[r2SCAN + SOC] tetragonal ordered Ga₀.₅Al₀.₅P in P4̄m2, holes: S at carrier concentration 1e+18 cm⁻³ and T = 600 K = 656 μV K⁻¹, S at carrier concentration 1e+19 cm⁻³ and T = 600 K = 459 μV K⁻¹, S at carrier concentration 1e+20 cm⁻³ and T = 600 K = 266 μV K⁻¹, S at carrier concentration 1e+21 cm⁻³ and T = 600 K = 99 μV K⁻¹
[HSE06 + SOC] MgSnAsP in Cc, holes: S at carrier concentration 1e+18 cm⁻³ and T = 600 K = 595 μV K⁻¹, S at carrier concentration 1e+19 cm⁻³ and T = 600 K = 400 μV K⁻¹, S at carrier concentration 1e+20 cm⁻³ and T = 600 K = 226 μV K⁻¹, S at carrier concentration 1e+21 cm⁻³ and T = 600 K = 100 μV K⁻¹
[r2SCAN + SOC] ZnGa2Se4 in P-42m, holes: S at carrier concentration 1e+18 cm⁻³ and T = 600 K = 680 μV K⁻¹, S at carrier concentration 1e+19 cm⁻³ and T = 600 K = 483 μV K⁻¹, S at carrier concentration 1e+20 cm⁻³ and T = 600 K = 292 μV K⁻¹, S at carrier concentration 1e+21 cm⁻³ and T = 600 K = 134 μV K⁻¹
[r2SCAN + SOC] B2 ZrRu in Pm-3m, electrons (remark: The undoped crystal's own electrons and holes change the coefficient by 10 μV/K or more up to 10²¹ per cm³ at 300 K, up to 10²¹ at 600 K and up to 10²¹ at 900 K, and the second set's often at heavier doping and lower temperature too. Those values, of which some even have their sign reversed, hang on the overlap, and on giving electrons and holes the same relaxation time. HSE06 gives these bands no gap): S at carrier concentration 1e+18 cm⁻³ and T = 600 K = 7 μV K⁻¹, S at carrier concentration 1e+19 cm⁻³ and T = 600 K = 7 μV K⁻¹, S at carrier concentration 1e+20 cm⁻³ and T = 600 K = 7 μV K⁻¹, S at carrier concentration 1e+21 cm⁻³ and T = 600 K = 4 μV K⁻¹